DFT results

formula & space group & system & theory & remark & result \\
\hline
Ag2TiWO6 & R3, no. 146 & - & PBEsol & - & electron effective mass 1.77 m₀ \\
ZnAl4As4Se & R3m, no. 160 & - & HSE06 & - & ΔHf -0.67 eV/atom \\
MnFePtNi5 & Amm2 & +2% uniaxial strain along [100] & PBEsol & - & atomic volume 11.5 A^3/atom \\
TiCuSiP & P4/nmm, no. 129 & - & PBEsol & - & ΔHf -0.67 eV/atom \\
CrWPt6 & P-6m2, no. 187 & - & PBEsol+DMFT & - & maximum dynamically screened moment of a d shell in the paramagnetic state 3.763 μB; largest equal-time local magnetic moment of any d shell 3.957 μB \\
FePtPdCu & I-4m2, no. 119 & - & EAM (force field) & - & compression modulus 182 GPa \\
PtCo3Ga4 & R3, no. 146 & treated as non-magnetic & r2SCAN & - & density of states N(E) averaged over approximately EF ± 0.4 eV 0.779 states/eV per atom; ΔE vs. the FM-initialized calculation 150.7 meV per Co atom \\
HfPtS4 & P1, no. 1 & - & r2SCAN+D3(BJ) & doubtful & harmonic mean of the directional hole effective masses 1.121 m₀ \\
ordered Mg0.5Zn0.5HfPt2 & R-3m, no. 166 & uniaxial strain ε = +1.2% along [0001] & MACE-MPA-0 (machine-learned potential) & - & atomic volume 17.0 A^3/atom \\
Sn4HgSe5 & I4/mmm, no. 139 & lattice fixed to that of Pb4HgSe5 & PBEsol & - & density of states N(E) averaged over approximately EF ± 0.2 eV 0.276 states/eV per atom \\
Ca4HfPtO8 & P2/m & -3% biaxial strain in the (010) plane & PET-OMAD-S (machine-learned potential) & - & strain energy per atom 19.19 meV/atom; half-trace of the in-plane stress tensor (compression negative) -8.349 GPa \\
NaFeBi2O6 & R3 & - & PET-OMat-S (machine-learned potential) & without LO-TO splitting & highest phonon wavenumber at q = 0 (without LO–TO splitting) 550 1/cm \\
ordered Cd0.2Mg0.8S0.4Se0.6 & I-4m2, no. 119 & - & r2SCAN & - & compression modulus 55 GPa \\
Sc2TiNbGe2 & P-4m2, no. 115 & -1.5% isotropic strain within the (001) plane & OFR2 & - & density of states N(E) averaged over approximately EF ± 0.2 eV 0.837 states/eV per atom \\
AlCu6 & C2/m, no. 12 & lattice fixed to that of CoCu6 & PBEsol & - & mean nearest-neighbour distance 2.483 Å; average Al-site bond length (12 nearest neighbors) 2.519 Å \\
Zn2SSe & I-42d & - & HSE06 & - & theoretical direct gap Eg,dir 2.920 eV \\